low-density non-crystalline InGaZnO₄ (mass density 4.75 g/cm³), O atom (neighbours Zn at 1.89 Å (which has 3 O), Ga at 1.92 Å (4 O), Ga at 2.13 Å (5 O), In at 2.22 Å (5 O); 1.81 Å from the defect) at an O vacancy (charge +2; the missing O was bonded to 1 In, 1 Ga and 2 Zn; nearest metals Zn at 2.0 Å, Ga at 2.1 Å, Zn at 2.1 Å, In at 2.9 Å and Zn at 3.1 Å) by LAK with a full core hole on r2SCAN geometries (remark: such values missed their lab check; a learned potential made the glass) => O K-edge XAS onset shift vs. the same atom in the defect-free structure 0.72 eV, O K-edge absorption centroid shift relative to the same atom without the defect 0.24 eV